| Formula | Symmetry | System | Functional | Remark | Ionisation energy [eV] |
|---|---|---|---|---|---|
| TeSe2 | - | sheet | HSE06 | - | 5.69 |
| In₅PAs₄ | Imm2, no. 44 | (010) face, 10.7 Å thin film | HSE03 | - | 5.21 |
| InAl₄As₂Sb₃ | Cm, no. 8 | (010) face, 6.4 Å thin film | PBEsol | - | 5.05 |
| Hf₃TiS₅Se₃ | - | neutral selenium vacancy (V_Se) (site 3 of 3) in a sheet, 36-atom host supercell | r2SCAN | doubtful | 5.31 |
| VNICl₃ | P-1, no. 2 | 2D sheet, layer number N = 1 | r2SCAN+rVV10 | - | 6.84 |
| rutile-type CaCl₂ | - | (101) face, 3.5 Å thin film | r2SCAN+D3(BJ) | - | 7.05 |
| La₂S₃ | C2/m, no. 12 | (010) face, 18.9 Å thin film | HISS | - | 5.88 |
| CsTbS₂ | R-3m, no. 166 | (11-20) face, 4.1 Å thin film | HSE06 | - | 5.56 |
| GeP | R3m, no. 160 | 2D sheet, 2-layer stack | r2SCAN | doubtful | 5.38 |
| MgPb₂Sn₂Se₅ | Imm2, no. 44 | (010) face, 12.0 Å thin film | HSE06 | - | 4.49 |
| MnRhCl6 | C2 | sheet, 2 layers | HSE06 | - | 7.68 |
| Cu₂CdGeSSe₃ | Cm, no. 8 | (010) face, 12.0 Å thin film | HSEsol | - | 6.04 |
| Cu2ZrS3 | C2/m | (001) surface, 12.8 Å film | PBEsol | - | 4.65 |
| CsCdAs | - | (100)-oriented slab, with a thickness of about 9 Å, orientation given in the ordered crystal's own axes | PBEsol | - | 2.90 |
| In₃AlO₆ | P-6m2, no. 187 | (11-20) face, 3.4 Å thin film | HISS | - | 8.23 |
| Ca₂In₂S₅ | P-3m1, no. 164 | 2D sheet, layer number N = 1 | rSCAN | - | 5.90 |
| Li₂PtF₆ | P4₂/mnm, no. 136 | (100) face, 7.0 Å thin film | r2SCAN | - | 8.15 |
| RbKSb₂S₄ | C2, no. 5 | (100) face, 19.0 Å thin film | PBEsol | - | 4.67 |
| Sr2TeBr2 | R-3m | sheet, 2 layers | r2SCAN+D3(BJ) | - | 6.12 |
| GeTe | - | 2D sheet | LDA | - | 5.31 |
| Zr₄S₇Se | - | 2D sheet | HLE17 | - | 8.01 |
| LiInSi₂O₆ clinopyroxene | - | (001) face, 10.1 Å thin film | mBEEF | - | 6.40 |
| Ni2PtF8 | - | (001) film, about 8 Å thick (on the ordered crystal's own axes), with Cl for the outermost F | r2SCAN | - | 7.36 |
| Bi₃Sb₃S₄Te₅ | P1, no. 1 | 2D sheet, layer number N = 1 | SCAN | doubtful | 5.31 |